Computed values

At the PBEsol level, an Al₂Ru(100) slab [I4/mmm] (9.4 Å film) shows a surface formation energy of 2.73 J m-2.
According to BLYP, B1 tantalum carbide has a density of states N(E) averaged over approximately E_F ± 0.4 eV of 0.327 states/eV per atom.
According to HSE06, neutral antisite Ge on the Sb sublattice (next to 6 Te) in a sheet of GeSb₂Se₂Te₂ (28-atom cell) (remark: doubtful) has an electron work function of 6.03 eV.
At the PBEsol level, an AgYSb₂(100) slab [P4/nmm] (6.4 Å film) shows a surface formation energy of 1.06 J m-2.
According to r2SCAN+rVV10, a two-dimensional crystal of Li₄OI₂ [I4/mmm] (3 layers) has an EA of 1.39 eV.
At the PBE level, neutral antisite Te on the Mg sublattice (site 1 of 2) in ZnCdMg₂Te₄ [Pm] (32-atom cell) shows a theoretical largest E_g near the Fermi energy of 0.639 eV and a theoretical highest occupied to lowest unoccupied eigenvalue gap of 0.639 eV.
At the r2SCAN level, Sc₃GaBAlN₆ [Cm] shows a theoretical band gap of 2.35 eV.
As measured, the (110) surface of GaAs (F-43m) has a surface energy of 0.86 J/m² (zinc-blende, (110) face). At the PET-OMat-S+D3(BJ) (machine-learned potential) level, the (110) surface of zinc-blende GaAs [F-43m] (4.1 Å film) shows a surface formation energy of 0.68 J m-2.
At the HSE06@PBE level, an Al₃InAs₄(010) slab [Cm] (10.2 Å film) shows a theoretical band gap of 1.44 eV.
At the r2SCAN level, TiScB₄ [Immm] shows a theoretical band gap of 0.00 eV.
At the MACE-MPA-0 (machine-learned potential) level, HfZrNb2O8 [I-42m] shows a highest phonon frequency at q = 0 for the cell used in the calculation of 675.0 1/cm and a mixing energy relative to ZrNbO₄ and HfNbO₄ in the P4̄m2 structure of 0.986 meV atom⁻¹.
At the PBE0@PBE level, a Ga₅P₂As₂Sb(010) slab [Cm] (8.0 Å film) shows a theoretical band gap of 2.30 eV.
According to optB86b-vdW, a two-dimensional crystal of 1T-hafnium disulfide [P3̄m1] (1 layer) has an ionization potential (IP) of 6.47 eV.
According to PBEsol, a SnCuNi₂(100) slab [Ama2] (8.5 Å film) has an electron work function of 4.77 eV.
At the PBEsol level, HfNbCN [P-6m2] shows a density of states N(E) averaged over approximately E_F ± 0.2 eV of 0.382 states/eV per atom and an average v_F of 6.057 10⁵ m/s.
At the PBEsol level, Cu₂Rb₂Cl₃Br₃ [Cm] shows a lattice parameter along the a axis of 12.14 Å, a unit cell dimension b of 6.889 Å, a c lattice constant of 6.152 Å, a mass density of 4.160 g/cm³, a mean nearest-neighbour distance of 2.576 Å and a β (conventional cell) of 91.11 deg.
At the revPBE level, Sn2Mo2Se7S [Pm] (remark: doubtful: it includes the strain energy of another functional's geometry) shows a formation energy of -0.25 eV per atom.
According to PBE+D3(BJ), GaInSeTe [P3m1] has a lattice parameter along the a axis of 4.061 Å and a c lattice constant of 16.78 Å.
According to HSE06@PBE, the (100) surface of HfSnO4 [Cmmm] (13.7 Å film) has a theoretical lowest direct band-gap energy E_dir of 3.114 eV.
According to optB88-vdW, a two-dimensional crystal of Sn₂HfS₄Se₂ [Cm] (2 layers) (remark: doubtful) has an EA of 6.19 eV.
At the PBE level, CsTlTiF6 [P3m1] (remark: doubtful) shows a hole eff. mass (directional harmonic avg.) of 2.862 m_e.
According to HSE06, SnSeS [P2/m] (remark: doubtful: it includes the strain energy of another functional's geometry) has a mixing energy relative to SnS₂ and SnSe₂ in the P3̄m1 structure of 6.170 meV atom⁻¹.
According to PBE, NbTaN₂ [P6̄m2] (remark: without LO-TO splitting) has an ω_max(Γ) of 639 1/cm.
At the PBEsol level, a molybdenum(110) slab [Im3̄m] (17.9 Å film) shows a density of states N(E) averaged over approximately E_F ± 0.2 eV of 0.780 states/eV per atom.